Calculated properties

ωB97X-D3(BJ) predicts that the transition state of the gas-phase reaction Hf(CH3O)(MeCp)2(CH3) + Si(NH2)4 → Hf(CH3O)(MeCp)(CH3)(NH2) + Si(NH2)3(cyclo[C(CH3)CHCHCHCH]) (singlet path; second reactant: a molecular model of an amino group; surface modeled: silicon nitride) (remark: another of the model's groups binds in the highest saddle, which may lie too low) has an interatomic distance R(Hf-C) of the cleaving bond of 3.09 Å, a Mayer bond order of the breaking Hf–C bond of 0.21, an interatomic distance R(Si-N) of the cleaving bond of 1.80 Å, a Mayer bond order of the breaking Si–N bond of 0.94, a r_Hf–N (forming bond) of 2.32 Å and a MBO(Hf···N) for the bond being formed of 0.55.